Task: estimate the ωB97X-D3(BJ) result for the TS of the ligand exchange TaH<sub>2</sub>Cl<sub>3</sub>(g) + SiH<sub>4</sub>(g) → TaH<sub>3</sub>Cl<sub>2</sub>(g) + SiH<sub>3</sub>Cl(g) (singlet path).
Answer: Ta-Cl distance (breaking bond) 2.51 angstrom, MBO of the breaking Ta–Cl bond 0.56, Si-H distance (breaking bond) 1.76 angstrom, MBO of the breaking Si–H bond 0.35, bond-forming Ta···H distance 1.81 angstrom and Mayer bond order of the forming Ta-H bond 0.54